DFT results

According to hybrid DFT (HSE06), Pt3Se8 in R-3 has a single-crystal elastic constant C33 of 106.4 GPa, a single-crystal elastic constant C44 of 43.41 GPa, a ν (Hill average) of 0.291, a longitudinal sound speed in the polycrystalline material of 3.790 km/s, an aggregate shear-wave velocity V$_S$ of 2.057 km/s and a Debye temperature (elastic) of 248.8 K.

According to HISS, Ti$_2$Ni$_2$InBi in I$\bar{4}$2d, No. 122 has a single-crystal elastic constant C33 of 226.1 GPa, a single-crystal elastic constant C44 of 64.98 GPa, a maximum zone-centre phonon frequency ω$_{max}$ of the modelled cell of 261.7 cm-1, a ν (Hill average) of 0.287, a longitudinal sound speed in the polycrystalline material of 5.144 km/s and an aggregate shear-wave velocity V$_S$ of 2.811 km/s.

At the DFT-PBEsol level, MgPt$_4$ZnSb in P4/mmm, No. 123 shows a single-crystal elastic constant C33 of 217.3 GPa, a single-crystal elastic constant C44 of 60.70 GPa, a ν (Hill average) of 0.339, a longitudinal sound speed in the polycrystalline material of 4.183 km/s, an aggregate shear-wave velocity V$_S$ of 2.067 km/s and a Debye temperature (elastic) of 271.0 K.

At the rVV10 level, ZnSiSe$_3$ in R$\bar{3}$, No. 148 shows a single-crystal elastic constant C33 of 40.21 GPa, a single-crystal elastic constant C44 of 4.35 GPa, a maximum zone-centre phonon frequency ω$_{max}$ of the modelled cell of 379.8 cm-1 and a ν (Hill average) of 0.326.